First-principles data

BiSbOS<sub>2</sub> in P4/nmm
functional: LDA
remark: doubtful: it includes the strain energy of another functional's geometry
ΔE<sub>f</sub>: -0.80 eV/atom

Ta<sub>3</sub>VGa<sub>4</sub> in Cm
functional: PBEsol
ΔE<sub>f</sub>: -0.20 eV/atom

Cu<sub>2</sub>InAlTe<sub>4</sub> in I-4
functional: MS2
remark: doubtful: it includes the strain energy of another functional's geometry
ΔE<sub>f</sub>: -0.29 eV/atom

LaNiPdAs2 in I-4m2
functional: PBEsol
average volume per atom: 17.9 Å^3/atom

SrMgRh<sub>2</sub>Ge<sub>2</sub> in P-3m1
functional: PET-OMat-S (machine-learned potential)
lowest zone-centre optic mode frequency (negative when imaginary): 98.59 cm-1

CuBC<sub>4</sub>N<sub>4</sub> in P-43m, uniaxially strained by -4.5% along [001], zero transverse strain
functional: PBEsol
calculated energy gap: 3.36 eV

AuCuHgSnS<sub>4</sub> in I-4
functional: PET-OMAD-S (machine-learned potential)
lowest zone-centre optic mode frequency (negative when imaginary): -34.44 cm-1

V4InC2Sb in P-6m2
functional: SevenNet-0 (machine-learned potential)
lowest zone-centre optic mode frequency (negative when imaginary): 57.80 cm-1